Simulation summary

RPBE//rev-vdW-DF2 run on loss of iodine from SiIOC(CH3)(CHC(CH3)(O))* to form SiOC(CH3)(CHC(CH3)(O))* and I* on the RuSi(110) facet (CsCl-type, Ru/Si-terminated) finished: activation barrier from the adsorbed reactant = 0.76 eV
r2SCAN + dilute-defect thermodynamics run on OsAl (#221), 0.2 at.% excess Al (remark: this method missed its lab check on diffusion in compounds; a lower path may exist; uses lower magnetic states in which it wasn't relaxed) finished: effective activation energy at 300 °C of diffusion by the Os antisite-vacancy pair, formation plus migration = 7.12 eV, effective activation energy at 300 °C of diffusion by the divacancy, formation plus migration = 6.12 eV, effective activation energy at 300 °C of diffusion by the Al interstitial, formation plus migration = 5.72 eV
r2SCAN+rVV10 run on silanol-terminated SiO2(101) in the α-cristobalite structure, α_OH = 4.9 OH/nm² (single silanols only), reaction O-Hf(NEtMe)3* + MeOH → O-Hf(NEtMe)2(OMe)* + HNEtMe (co-reactant's ligand exchange; following O-H* + Hf(NEtMe)4 → O-Hf(NEtMe)3* + HNEtMe; the grafted Hf is bonded to one O and one OH of the surface), 1.63 nm² cell finished: length of the new Hf-O bond in the product = 1.95 Å, length of the new H-O bond in the product = 0.98 Å
LC-ωPBE-D3(BJ)/SMD//B3LYP-D4 run on aqueous oxidation of the Si-Si bond of SiH2(OH)-SiH2CH3 (a cluster model of carbon-doped silicon) by peracetic acid, 3 further explicit waters, etchant at 1 mol/L, multistep oxidation (remark: this method missed its lab check) finished: Gibbs energy barrier at 25 °C (largest rise from the reactants or any minimum reached first) = 95.0 kJ/mol, log10 of the Eyring rate per bond in s⁻¹ (25 °C, 1 mol/L of etchant) = -3.9
LDA run on tetragonal (P42/nmc) Hf0.5Zr0.5O2 with Gd on 6.25% of the cation sites and compensating vacancies on 1.56% of the O sites, clamped to the polar phase's (111) plane at -3% biaxial strain, in its own lowest orientation, one quasi-random Hf15Zr15Gd2O63 cell (remark: the same calculation in r2SCAN+rVV10 missed its lab check; the tetragonal cell is distorted, and is tetragonal only on average) finished: mean static permittivity (at fixed strain) = 32.9, static permittivity normal to the film (at fixed strain, with its fourfold axis at about 55° to the film's normal) = 38.6, lowest principal static permittivity (at fixed strain) = 20.2, middle principal static permittivity (at fixed strain) = 34.5, highest principal static permittivity (at fixed strain) = 43.9
LDA run on h-BN-like GaN with 33.3% In substitution on the cation sublattice, layers constrained to be planar, clamped to the wurtzite phase's (0001) plane at -3% biaxial strain, one quasi-random Ga32In16N48 cell (remark: not checked against measurements) finished: lattice constant a = 3.170 Å, lattice constant c = 6.011 Å
r2SCAN run on amorphous mixed oxide of indium, gallium and zinc in the atomic proportions 1:2:1, O atom (bonded to 2 In and 2 Ga; 2.18 Å from the defect) at an O vacancy (charge +2; the missing O was bonded to 1 In and 2 Ga; nearest metals Ga at 2.1 Å, In at 2.4 Å, Ga at 2.5 Å, Ga at 3.2 Å and Ga at 3.4 Å) (remark: not checked against measurements; a learned potential made the glass; without the cell's charged background, about 0.2 eV higher per unit of positive charge; with the core hole its sign may differ) finished: initial-state O 1s binding-energy shift (relative to its element's mean in the defect-free film) = 0.67 eV, initial-state O 1s binding-energy shift (relative to the same atom without the defect) = 0.54 eV
r2SCAN + T-matrix run on diamond cubic Si (Fd-3m), Sb on Si's site, charge +1 (remark: not checked against measurements) finished: resonant phonon-scattering frequency = 2.8 THz
ωB97M-V//r2SCAN+rVV10 run on AlN(0001) with θ(NH2) = 0.75 and θ(NH3) = 0.25 per top-layer Al atom, reaction N-H* + Ru(dmbd)(CO)3 → N-Ru(CO)3(dmbd·H)* (Ru(dmbd)(CO)3 = tricarbonyl(2,3-dimethylbutadiene)ruthenium), 1.00 nm² cell (remark: not checked against measurements; includes a surface proton's move; the polar slab has an unscreened field) finished: reaction energy (from the separated reactants to the adsorbed products) = 1.73 eV
LAK with a full core hole on r2SCAN geometries run on amorphous phase of InGaZnO4 (3 K/ps quench), O atom (neighbours Zn at 2.14 Å (which has 4 O), In at 2.28 Å (6 O), In at 2.30 Å (6 O), In at 2.33 Å (6 O), In at 2.42 Å (6 O)), defect-free, quenched sample 4, 1 eV broadening, energy scale calibrated to ZnO's measured peak (remark: such values missed their lab check; a learned potential made the glass) finished: onset of the O K-edge absorption (where the cross-section reaches 0.25 Mb) = 531.72 eV, centroid of the O K-edge absorption (over 528 to 548 eV) = 537.64 eV, peak energy of the O K-edge absorption (the only peak) = 533.5 eV
r2SCAN-D4//ωB97X-D3(BJ) run on gas-phase dissociative ionization e⁻ + Ti(NH2)2(NMe2) → Ti(NH2)(NMe2) + NH2⁺ + 2 e⁻ (remark: not checked against measurements; a structure keeps a stray imaginary mode) finished: thermochemical threshold energy at 0 K = 15.07 eV
scalar-relativistic MP2 run on single gas-phase pair of neutral P and Cu atoms, lowest electronic state found, head-on collision, by centre-of-mass energy (remark: not checked against measurements) finished: distance of closest approach (at 1 eV) = 1.599 Å, distance of closest approach (at 3 eV) = 1.514 Å, distance of closest approach (at 10 eV) = 1.347 Å, distance of closest approach (at 30 eV) = 1.135 Å, distance of closest approach (at 100 eV) = 0.884 Å, distance of closest approach (at 300 eV) = 0.685 Å